bare W(110), 1,2-ethanedithiol adsorbed, 1.13 nm² cell | r²SCAN+rVV10 | shortest adsorbate–surface S–W distance (S of the adsorbate, W of the surface) 2.42 Å | net Bader charge on the adsorbed molecule -0.51 e